DFT results

* Au(NH3)⁺ + Cl + 2e⁻ channel in electron ionization of gaseous AuCl(NH3): PBE0-D3(BJ)//ωB97X-D3(BJ) (remark: not checked against measurements) 0 K thermochemical threshold energy 11.15 eV
* rock-salt magnesium monoxide, substitutional sodium impurity at the magnesium site (NaMg): DFT-r2SCAN Bader charge of the Na atom in charge state -1 0.83 e
* gaseous FeCp(CO)⁻, triplet, anion of: carbonyl(cyclopentadienyl)iron: ωB97X-D3(BJ) charge on the Fe atom from Hirshfeld population analysis (HPA) -0.05 e, Cp ligand charge (Hirshfeld) -0.49 e, carbonyl ligand Hirshfeld charge q(CO) -0.46 e, net Hirshfeld spin population at the Fe site 2.37, Hirshfeld α − β electron population of the cyclopentadienyl ligand 0.07, sum of Hirshfeld spin populations on C and O of the carbonyl ligand -0.44
* gaseous Rh(C2H4)2(acac), 10 Pa in 100 Pa of N2, acac: acetylacetonate: unimolecular rate theory on ωB97M(2)//PBE0-D3(BJ) (remark: the same calculation in ωB97M-V missed its lab check on main-group rates) log10(k_max / s⁻¹) for total one-step unimolecular decomposition at 100 °C, with k_max an upper bound -7.0, log10(k_max / s⁻¹) for total one-step unimolecular decomposition at 200 °C, with k_max an upper bound -1.4, log10(k_max / s⁻¹) for total one-step unimolecular decomposition at 300 °C, with k_max an upper bound 2.2, log10(k_max / s⁻¹) for total one-step unimolecular decomposition at 400 °C, with k_max an upper bound 4.6, lower bound on the temperature at which the total one-step unimolecular decomposition rate reaches 0.01 s⁻¹ 185 °C
* rutile TiO2 with 2 Al for Ti and 1 O vacancy in 16 formula units, lowest arrangement found, (101) film at -2% biaxial strain, space group P1: r²SCAN+rVV10 (remark: not checked against measurements; the rutile cell can't hold a distortion that may lower it; for one orientation of the dopants) mean distance between aluminum and its coordinating neighbours 1.887 Å, minimum bond length around Al 1.849 Å, ECoN(Al) 6, Δr_max(Al) from the ideal site 0.07 Å, mean distance between titanium and its coordinating neighbours 1.925 Å, minimum bond length around Ti 1.754 Å
* non-crystalline Ga2O3, O atom (bonded to 3 Ga; 2.27 Å from the defect) at interstitial H (charge -1; as H on metal; nearest metals Ga at 1.6 Å, Ga at 2.3 Å, Ga at 2.6 Å, Ga at 2.7 Å and Ga at 3.1 Å): DFT-r2SCAN (remark: not checked against measurements; a learned potential made the glass; usually not the lowest form at this charge; includes a lasting rearrangement of the glass; without the cell's charged background, about 0.2 eV higher per unit of positive charge; with the core hole its sign may differ) initial-state O 1s core-level binding energy shift relative to the O average in the defect-free film -0.03 eV, ΔE_B(O 1s, initial state) with respect to the same site in the defect-free cell -0.28 eV
* InGaZnO4 (amorphous, bare surface), surface Zn atom (bonded to 3 O, and to O of the adsorbate; 2.7 Å below the adsorbate-free surface's top heavy atom) beside intact adsorbed H2O2, coverage 0.86 per nm²: r²SCAN ΔSCF on r²SCAN+rVV10 geometries (remark: its lab check passed, but had no case like this; one small patch, and a learned potential made the glass; at best metastable, as a reacted form is lower) Zn 2p3/2 CLS relative to the substrate component 0.10 eV, initial-state term of ΔE_B(Zn 2p3/2) relative to the substrate line -0.12 eV, relaxation contribution to the Zn 2p3/2 chemical shift with respect to the substrate peak 0.22 eV
* 4-atom Cu cluster on the bare TaC(100) surface, lowest form found, unreacted with the surface: RPBE (remark: the same calculation in r2SCAN+rVV10 missed its lab check) island binding energy per atom with respect to well-separated adatoms (> 0 if bound) 0.62 eV, detachment energy of one atom to an isolated adatom 0.85 eV, energy per atom relative to the bulk metal 0.66 eV, cohesive energy per atom of the adsorbed cluster, including its bonding to the surface, vs. free atoms (positive = bound) 2.37 eV, fragmentation energy, N → 2 + 2 atoms, both fragments adsorbed 0.72 eV
* adsorbate-free W(110) surface, ordered monolayer of the sulfonic acid C6H6O3S (R-SO3H → RSO3* + ½ H2, R = phenyl), 3.54 molecules per nm², 1 per cell: rev-vdW-DF2 mean count of surface attachment bonds 3 per molecule, average length of the bonds between the molecule's oxygen and surface tungsten 2.25 Å
* bare (101) surface of anatase TiO2, C atom (in C6H18HfN3; bonded to 3 H and N; one of 6 alike) of the adsorbed product of the step Hf(NMe2)4 → Hf(NMe2)3* + NMe2*, coverage 0.86 per nm²: r²SCAN+rVV10 (remark: the product may have lower forms) smallest bond length d(C–H) 1.09 Å, maximum C–H bond length 1.10 Å, interatomic distance between bonded C and N atoms 1.47 Å, z coordinate relative to the highest non-hydrogen atom of the slab without adsorbate 2.1 Å
* reaction HiPr-amd* → iPr-amd* + H* on Ni/Si-terminated NiSi(111), HiPr-amd: N,N'-diisopropylacetamidine, iPr-amd: N,N'-diisopropylacetamidinate: rev-vdW-DF2 d_TS(N-H), breaking bond 1.50 Å, abs(ν_imag) at the TS, rigid slab 1184 cm⁻¹, q_ads(TS), net Bader charge -1.76 e, ΔZPE‡ (forward) -0.21 eV
* amorphous HfO2 film surface with an areal OH density of 6.7/nm², trimethoxy(propyl)silane adsorbed, 1.19 nm² cell, gas at 10 Pa: transition-state theory on r²SCAN+rVV10 (remark: not checked against measurements; one patch of a glass that a learned potential made) log₁₀ of the equilibrium fractional surface coverage of the undissociated molecule at 250 °C, reactions excluded -2.7